| Compound | Case | Functional | Remark | Shift of the vacuum level from the unmodified surface (against the potential deep in the slab) [eV] |
|---|---|---|---|---|
| rearranged, otherwise clean β-Si₃N₄(0001) slab with HF adsorbed at an areal density of 6.0 nm⁻² | simulation cell with a 1.50 nm² cross-section parallel to the surface | r2SCAN+rVV10 | a rebuilt layer, which a real surface needn't reach | -0.32 |